Compound, Space group, System, Method, Remark, Result
aluminum antimonide AlSb, I-4m2, +1.6% biaxial strain in the (001) plane, PBEsol, -, unit-cell parameter a 4.425 Å; c 6.055 Å
Ir2Pd3, Immm, -, PBEsol, -, volume per atom 14 Å3/atom
NbNO, I41md, "(110) surface, 4.2 Å film", PBE, -, surface energy per unit area 1.5 J/m2
Nb4TaVC2N4, Cm, -, revTPSS, doubtful: it includes the strain energy of another functional's geometry, formation energy from the elements -0.9 eV atom⁻¹
ordered ScIn0.5Ga0.5O3, R3, -, TPSS, -, volume per atom 12 Å3/atom
aluminum gallium arsenide AlGa2As3, P3m1, "(11-20)-oriented surface, 6.0 Å thick layer", PET-OMat-S (machine-learned potential), -, surface energy per unit area 0.6 J/m2
ordered W0.5Mo0.5O3, P4/n, "neutral W vacancy, 32-atom supercell", PBEsol, -, average outward relaxation of the first-neighbor shell around the defect -0.421 Å; displacement d_max of the most displaced host atom 1.784 Å
InGa2Al3As2P4, P1, "neutral Al vacancy (site 3 of 3), 36-atom cell", r²SCAN+D4, "doubtful: the moment doesn't fit the electron count, so bands are partly filled on this k-mesh", total spin magnetic moment of the cell 0.557 μ_B; maximum spin magnetic moment on a single atom 0.122 μ_B
ordered W0.5Mo0.5S0.5Se1.5, P3m1, "substitutional Sb on the Se site (site 2 of 3), on 1 of 12 sublattice sites", PBE+D3(BJ), -, unit-cell parameter a 3.264 Å; c 12.54 Å; average of the 3 shortest interatomic distances from the doping site 2.752 Å; volumetric strain based on volume per atom 0.676 %
perovskite MgGeO3, Pnma, "(100) surface, 5.1 Å film", rigid-ion Morse (force field), -, surface energy per unit area 1.7 J/m2
potassium nickel iron arsenide KNiFeAs2, I-4m2, "(100)-oriented surface, 3.8 Å thick layer", PBE, doubtful, mean nearest-neighbor separation 2.507 Å; distance between the top and bottom atomic planes of the slab 3.079 Å; minimum interatomic distance 2.243 Å
ordered PbS0.8Se0.2, I4/mmm, -, LDA, -, unit-cell parameter a 4.168 Å; c 29.45 Å; density 8.068 g/cm^3; mean nearest-neighbor separation 2.921 Å; minimum interatomic distance 2.904 Å
yttrium chloride YCl, R-3m, "isolated sheet, 2 ML", LDA, doubtful: it includes the strain energy of another functional's geometry, cleaving energy 0.1 J/m2
super-Cmcm InSb, -, -, BLYP, -, DOS within ~0.4 eV of E_F 0.360 states/eV per atom
B1 ScN, -, "(001)-oriented surface, 6.8 Å thick layer", LDA, -, surface energy per unit area 1.5 J/m2
lithium arsenide Li3As, Fm-3m, "(110)-oriented surface, 10.8 Å thick layer", PBE, -, ionisation energy 4.0 eV